DFT results

formula & space group & system & method & remark & energy relative to the P-3m1 phase [meV atom⁻¹] \\
\hline
La₂O₃ & P6/mmm, no. 191 & P321 starting geometry & PBEsol & doubtful: it includes the strain energy of another functional's geometry & 247.3 \\
ZnHgSe₂ & P-4m2, no. 115 & - & r²SCAN+rVV10 & doubtful: it includes the strain energy of another functional's geometry & -140.7 \\
MnLi₂F₆ & P-31m, no. 162 & - & PBE & doubtful: it includes the strain energy of another functional's geometry & -3.75 \\
CuI & Fm-3m, no. 225 & - & LDA (VWN) & doubtful: it includes the strain energy of another functional's geometry & 214.9 \\
SbTe & P6₃/mmc, no. 194 & initial structure: NiAs type & LDA (VWN) & doubtful: it includes the strain energy of another functional's geometry & 168.7 \\
wurtzite SiGe & P6₃mc, no. 186 & - & revPBE & - & 11.61 \\
BiSe & P6₃/mmc, no. 194 & - & PET-OMAD-S (machine-learned potential) & doubtful: it includes the strain energy of another functional's geometry & 154.9 \\
AlScN₂ & I4₁/amd, no. 141 & - & PBE & - & 39.24 \\
Y₂O₃ & P6/mmm, no. 191 & initial space group P-62m & PBEsol & - & 174.3 \\
zinc blende SiSn & - & - & GFN1-xTB (tight binding) & - & 128.0 \\
H₂NiO₂ & P3m1, no. 156 & - & LDA & not the ground state; doubtful: it includes the strain energy of another functional's geometry & 231.6 \\
SnSi2 & I4/mmm & - & PBE & doubtful: it includes the strain energy of another functional's geometry & 188.4 \\